DFT results

Aluminum substituting for platinum (site 2 of 3) in PdPtTe2 (Pm) (12.5% Al) was studied in GGA-PBEsol, where its near-Fermi-level density of states (DOS, window half-width ≈ 0.4 eV) equals 0.263 states/eV per atom.
Within r²SCAN, Tl substituting for Sn in SnGe7 (Amm2) (1 in 4) is found to have a near-Fermi-level density of states (DOS, window half-width ≈ 0.4 eV) of 0.109 states/eV per atom.
Within GGA-PBEsol, Ca2HfGeO6 (Fm-3m) is found to have a bulk elastic modulus of 189 GPa.
A (0001)-oriented slab of Bi (about 8 Å thick, with Sn for the outermost Bi) was studied in HSE06 (remark: doubtful: this k-mesh is coarse for a metal), where its work function equals 4.32 eV.
Within r²SCAN, L12 Cu3Ag is found to have a ρ_calc of 9.578 g/cm3, an average distance from each atom to its closest neighbor of 2.635 Å, an Ag–neighbour distance averaged over the 12 closest atoms of 2.635 Å and a Cu–neighbour distance averaged over the 12 closest atoms of 2.635 Å.
Within SCAN, a neutral vacant hafnium site in HfZrO4 (P-4m2) (24-atom cell) is found to have a net spin magnetisation per cell of 4 μ_B and a maximum local spin moment of 0.666 μ_B.
Within PET-MAD-S 1.6 (machine-learned potential), a (10-10) slab of ZrN (P63/mmc) (5.5 Å film) is found to have a γ_surf of 2.21 J/m².
GaTeCl (Pnnm) was studied in PBE+D3(BJ), where its calculated band gap equals 2.15 eV.